Computed values

Q: What does r2SCAN give for a (100)-oriented surface of FeRh4Si2 (Pnma, No. 62)?
A: The surface energy is 2.02 J/m2.

Q: What does r²SCAN+rVV10 give for a (211)-oriented surface of YB4 (P4/mbm, No. 127)?
A: The surface energy is 2.40 J/m2.